| formula | space group | case | functional | remark | result | experiment |
|---|---|---|---|---|---|---|
| Pb5Sb | R32 | - | PBEsol | - | average DOS within approximately ±0.4 eV of the Fermi level 0.549 states/eV per atom | - |
| PbSb2O6-type SrSb2O6 | P-31m | neutral Sr interstitial, 27-atom cell | PBE | - | largest displacement magnitude among host-lattice atoms 0.406 Å | - |
| YScCu2 intermetallic | #123 | - | AM05 | - | bulk elastic modulus 89 GPa | - |
| barium strontium sulfide (BaSr3S4) | #221 | - | rSCAN | - | me* 0.43 m_0 | - |
| low cristobalite (SiO2) | - | neutral V_O, 24-atom cell | HSE06@PBE | - | theoretical maximum bandgap in the neighbourhood of the Fermi energy 7.019 eV; theoretical occupied-unoccupied gap 7.019 eV | undoped SiO2 (phase not stated): band gap = 9.0 eV (300 K) |
| vacancy-ordered double perovskite Rb2TiCl6 | - | (111) facet, 5.9 Å film | PBE | - | mean nearest-neighbor separation 2.601 Å; slab thickness d between the centres of the outermost atoms 2.736 Å; min. internuclear distance 2.366 Å | - |
| BN | - | Se substituting for N in a sheet, 1 in 16 | PBE | doubtful | E_vac − E_CBM 2.60 eV | - |
| BaCo2As2 | I4/mmm | (101) surface, 7.4 Å film | PBEsol | - | largest on-site spin moment 0.001 Bohr magnetons | - |
| Zr2IrAuSn2 intermetallic | #160 | (11-20) facet, 4.5 Å film | r2SCAN+D3(BJ)-ATM | - | surface energy σ 1.80 J m⁻² | - |
| yttrium tantalum silicide (YTaSi2) | #26 | (010) facet, 10.6 Å film | PBEsol | - | average DOS within approximately ±0.2 eV of the Fermi level 0.588 states/eV per atom | - |
| ZrSSe | #186 | free-standing 2D crystal, 2 layers | PBE+D3(BJ) | - | theoretical minimum vertical band gap 0.945 eV | - |
| mercury zinc telluride (Hg2ZnTe3) | #44 | (010) facet, 6.7 Å film | r2SCAN | - | mean nearest-neighbor separation 2.701 Å; slab thickness d between the centres of the outermost atoms 4.684 Å; min. internuclear distance 2.649 Å | - |
| copper oxide (Cu2O) | #224 | - | PBE | - | unit-cell parameter a 4.325 Å | a = 4.27 Å (cubic, 300 K) |
| SrCaVTaO6 | #47 | - | PBEsol | doubtful: it includes the strain energy of another functional's geometry | formation energy from the elements -2.92 eV/atom | - |
| MnP-type NiSi | - | (100) facet, 13.0 Å film | vdW-DF-C09 | doubtful: it includes the strain energy of another functional's geometry | surface energy σ 2.70 J m⁻² | - |
| Si2Se3S | #5 | - | PBE | - | atomic volume 26.4 Å³/atom | - |
| wurtzite MgTe | P63mc | neutral Mg vacancy, under -0.75% of biaxial strain in the (0001) plane, 36-atom cell | B3LYP | - | largest on-site spin moment 0.275 Bohr magnetons | - |
| hexagonal close-packed Ru | - | (10-10) facet, 7.0 Å film | LDA (VWN) | - | theoretical electronic band gap 0.00 eV | bulk Ru (hexagonal, P63/mmc): band gap = 0 eV (a metal, no gap) |
| cubic AlP | - | (110) facet, 11.6 Å film | PET-MAD-S 1.6 (machine-learned potential) | - | surface energy σ 0.98 J m⁻² | - |
| BiSbSeTe2 | R3m | sheet, 1 layer | HSE06@PBE | doubtful | E_vac − E_VBM 5.40 eV | - |
| FeCo4 intermetallic | #139 | (110) facet, 6.9 Å film | PBEsol | - | surface energy σ 2.91 J m⁻² | - |
| cobalt oxide (Co3O4) | #227 | neutral H_i, 28-atom cell | PBEsol | doubtful | net magnetic moment of the simulation cell (spin only) 0.992 Bohr magnetons; largest on-site spin moment 1.995 Bohr magnetons | - |
| MnZnOTe | #156 | - | SevenNet-l3i5 (machine-learned potential) | - | lowest zone-center optical phonon frequency (negative if imaginary) 55.83 cm-1 | - |
| C40 CrSi2 | P6222 | (0001) surface, 4.2 Å film | optB86b-vdW | - | vacuum work function 4.72 eV | CrSi2 (P6222): work function = 3.9 eV (approximate mid-value of reported values) |